Calculations on Cs2KSnOF5 (I4mm) (-1.6% uniaxial strain along [110]) with CHGNet 0.3.0+D3(BJ) (machine-learned potential) yield a mean atomic volume of 19.9 Å³ per atom.